First-principles data

Calculations on the reaction Ru(tmm)(CO)3 → Ru(tmm)(CO)2* + CO* (Ru(tmm)(CO)3 = tricarbonyl(trimethylenemethane)ruthenium) at a full inhibitor layer of pyridine (bound by pyridine → C5H4N* + H*; 3.8 per nm²) on pristine C54-TiSi2(001) (in-plane cell area 1.57 nm²) with optB88-vdW//r²SCAN+rVV10 (remark: not checked against measurements; the slab has a lower form) yield a ΔE, separated reactants → adsorbed products of -0.48 eV.